W (Pm-3n), dilute Ag solute by r2SCAN meta-GGA => solution energy of Ag on the W site 2.22 eV, heat of solution of silver on the tungsten sublattice at the solubility limit 2.22 eV, volume change per Ag atom substituting for W -0.8 Å3